Calculated properties

L10-ordered MnGa by LDA → magnetic moment per atom 1.14 μB/atom
cubic F2 Pb1 (Fm-3m), -2.4% isotropic strain within the (001) plane by WC+SOC → average electron effective mass 0.75 mₑ
monoclinic Cd4 S1 Te3 (Pm) by PBEsol → formation energy -0.31 eV per atom
oP10-FeB4, -2.4% isotropic strain within the (100) plane by PBEsol → distance from Fe to its farthest first-shell neighbor 2.252 angstrom, perpendicular strain ε⊥ along the (100) normal 2.211 %